Computed values

PBEsol on HSE06 geometries predicts that an Ag substitutional on Ga in GaN (gallium(III) nitride) (charge -1, spin 1/2, about C3v symmetry, nucleus: Ag with 4 N at 2.14 to 2.20 Å, part of the defect, 2.14 Å from the atom with the most spin) (remark: transition-metal guests' couplings missed their lab check; the orbital term is left out, and may be large) has an isotropic ¹⁰⁷Ag hyperfine coupling a of 36.6 MHz and an axial ¹⁰⁷Ag hyperfine coupling b (A∥ = a + 2b) of -24.7 MHz.